Calculated properties

PBEsol gives diffusion of the interstitial O along the Σ3 (111)[1-10] symmetric tilt grain boundary in fluorite NiSi2 (remark: not checked against measurements) a migration barrier (along [1-10]) of 1.44 eV, a migration barrier (along [11-2]) of 1.44 eV, a migration barrier in the easiest direction minus the bulk's of 0.70 eV and a migration barrier in the easiest direction minus the bulk's, plus the segregation energy of -0.89 eV.
RPBE predicts that a single Rh adatom on bare IrO2(110) (unreacted with the surface) (remark: the same calculation in r2SCAN+rVV10 missed its lab check; the thin slab distorts) has a binding energy against the free atom (positive if bound) of 3.16 eV.
r2SCAN predicts that a Zn atom (bonded to 4 O; 3.59 Å from the defect) at interstitial H (charge -1; as H on metal; nearest metals Ga at 1.6 Å, In at 1.9 Å, Zn at 2.7 Å, Zn at 3.0 Å and Ga at 3.2 Å) in amorphous InGaZnO_x (In/Ga/Zn molar ratio 2/1/3) (remark: not checked against measurements; a learned potential made the glass; usually not the lowest form at this charge; without the cell's charged background, about 0.2 eV higher per unit of positive charge; with the core hole its sign may differ) has an initial-state Zn 1s binding-energy shift (relative to its element's mean in the defect-free film) of -0.41 eV and an initial-state Zn 1s binding-energy shift (relative to the same atom without the defect) of -0.40 eV.
TASK predicts that Ge on Ga's site with added H near the interface of amorphous HfO2 on amorphous InGaZnO4 (2.9 Å into the amorphous InGaZnO4 from interface 1) (remark: one site in one model; a metastable level in HSE06; the glass itself may hold the carrier; includes a wider rearrangement of the stack; the same calculation in HSE06 missed its lab check) has a transition level above valence band of amorphous InGaZnO4 (+1/0) of 1.77 eV.
HSE06 (partly with r2SCAN force constants) + T-matrix gives Cu on Sn's site in rutile SnO2 (space group P42/mnm) (charge -1, 2 unpaired electrons) (remark: not checked against measurements; the defect's scattering is probably a little low; a charged defect's resonance can depend on the cell's size; leaves out scattering by the defect's spin or reorientation) a lowest resonant phonon-scattering frequency (sharp or broad, from the scattering phase shifts) of 4.5 THz.
PBE0-D3(BJ)//ωB97X-D3(BJ) gives gaseous CoCp(thf)⁺ (quartet, cation of: (cyclopentadienyl)(tetrahydrofuran)cobalt) (remark: the doublet is spin-contaminated, so the true gap may differ much) an electronic energy of the doublet relative to the quartet of 0.57 eV.
ωB97M-V on a saddle from the learned potential OrbMol-v2 predicts that the exchange reaction MoOF4(g) + Zn(C2H5)2(g) → MoO(C2H5)F3(g) + Zn(C2H5)F(g) (remark: not checked against measurements; DFT didn't confirm this saddle) has a transition-state electronic energy relative to the separated reactants (singlet path) of -4.8 kJ/mol.
r2SCAN+rVV10 gives a loss peak (mostly the O-H stretch of hydrogen-bonded OH bonded to Hf) in the infrared difference spectrum (after less before, reacting groups only, field normal to the surface, 20 cm-1 line width) of the step O-H* + O-Hf(OH)3* → (O)2Hf(OH)2* + H2O (earlier: HfCl4 binds at O-H and loses Cl as HCl, then H2O replaces the grafted group's Cl with OH, releasing HCl (three times)) on amorphous SiO2 surface with 4.1 OH groups per nm² (1.5 nm² cell) (remark: such values missed their lab check in r2SCAN+rVV10; one small patch, and a learned potential made the glass; the product may have lower forms) a harmonic wavenumber of 3777 cm-1.
transition-state theory on ωB97M-V//r2SCAN+rVV10 predicts that the reaction N-WCl4* + N2H4 → N-WCl3(NHNH2)* + HCl (co-reactant's ligand exchange; following N-H* + WCl5 → N-WCl4* + HCl; the grafted W is bonded to one N of the surface; one surface proton has also moved) on β-Si3N4(0001) terminated with 6.0 NH2 and 6.0 NH groups per nm² (1.50 nm² cell) (remark: r2SCAN+rVV10 missed its lab check on barriers; a lower path may exist; the products lie above the transition state) has a log10 of the rate constant of crossing the barrier in s⁻¹ (from the adsorbed state, 400 °C) of 5.2.
transition-state theory with Eckart tunneling on PW6B95-D3(BJ)//ωB97X-D3(BJ) predicts that the gas-phase oxidative-addition pathway from Pt(CH2CHCH2)2 + GeH4 to PtH(CH2CHCH2)2(GeH3) (remark: the same calculation in ωB97M-V missed its lab check on rates; may be far slower at low pressure) has a log10 of the rate constant in cm³ molecule⁻¹ s⁻¹ (100 °C, high-pressure limit) of -18.7, a log10 of the rate constant in cm³ molecule⁻¹ s⁻¹ (200 °C, high-pressure limit) of -17.5, a log10 of the rate constant in cm³ molecule⁻¹ s⁻¹ (300 °C, high-pressure limit) of -16.7 and a log10 of the rate constant in cm³ molecule⁻¹ s⁻¹ (400 °C, high-pressure limit) of -16.1.
HSE06 gives diffusion of interstitial Li in rhombohedral LAO (space group R-3c) (path: the lowest for long-range travel, charge +1) (remark: rough, as the host's stress is far from linear; depends on the cell's size; not checked against measurements) a lowest principal value of the saddle's elastic dipole less the ground state's orientation average (positive if it expands the crystal) of -7.9 eV, a middle principal value of the saddle's elastic dipole less the ground state's orientation average (positive if it expands the crystal) of -4.3 eV and a highest principal value of the saddle's elastic dipole less the ground state's orientation average (positive if it expands the crystal) of 20.9 eV.
HISS predicts that a complex of a N-on-O substitution and an O vacancy defect in α-aluminum oxide (space group R-3c) (net spin 0 μB at charge +1 and 1 μB at charge 0) (remark: such values missed their lab check) has a relaxation energy (charge +1, from the geometry of charge 0) of 1.62 eV, a Huang Rhys factor (charge +1, from the geometry of charge 0) of 27, an effective phonon energy (charge +1, along the +1/0 configuration coordinate) of 53 meV, a relaxation energy (charge 0, from the geometry of charge +1) of 1.61 eV, a Huang Rhys factor (charge 0, from the geometry of charge +1) of 26 and an effective phonon energy (charge 0, along the +1/0 configuration coordinate) of 53 meV.
LDA on PBEsol geometries gives randomly placed interstitial O atoms in VSi2 (space group P6222) (5.8 per 100 lattice sites, begun with parallel moments) (remark: the interstitials may not be on their most stable site; not fully relaxed) a mean size of an atom's magnetic moment of 0.00 μB and a largest size of an atom's magnetic moment of 0.05 μB.
LC-ωPBE-D3(BJ)/SMD//B3LYP-D4 gives the aqueous reaction HCl + HfF3(NH2) → NH3 + HfF3Cl (undissociated molecules at 1 mol/L in pure water, no explicit solvent) (remark: checked against only a few measurements) a Gibbs energy of reaction at 25 °C of -84.2 kJ/mol.
HISS gives a N-on-O substitution in HZO (HfZrO4) (space group Pc) (on the O site with 2 Hf + 2 Zr neighbours at a mean 2.19 Å, net spin 1 μB at charge +6 and 0 μB at charge +5) (remark: it has rearranged away from the named sites; one charge is never the lowest (negative U); an unsure charge correction; a lower structure may be missing; the host also self-traps holes; from an extrapolated curve; such barriers missed their lab check, and real ones can be far lower) a Marcus capture barrier (hole capture at charge +5) of 0.13 eV.
r2SCAN gives Ta-doped Σ13 (320)[001] symmetric tilt grain boundary in fcc Cu (substituting for Cu 2.5 Å from the boundary plane, one solute atom per 0.69 nm²) (remark: this method missed its lab check) a segregation energy from a substitutional site in bulk Cu (negative if bound) of 0.02 eV.